Simulation summary

At the optPBE-vdW level, Ni substituting for Rh in IrRhZnAl (F-43m) (1 in 8) shows a density of states within about 0.4 eV of the Fermi level of 0.300 states/eV per atom.
At the PBEsol level, the tetragonal PtAu4 (101) surface (I4/m) (3.4 Å thick layer) shows a work function of 5.31 eV.
According to r2SCAN, a neutral Ta-on-Ti antisite in TiTaMo4 (Cmmm) (36-atom cell) has a mean outward shift of the defect site's first shell of neighbours of 0.002 Å and a largest shift of a host atom of 0.014 Å.
According to PBEsol+DMFT, Fe6CoSi (P4/mmm) has a largest lasting moment of a d shell in the paramagnet of 2.218 μB and a largest instantaneous moment of a d shell of 2.536 μB.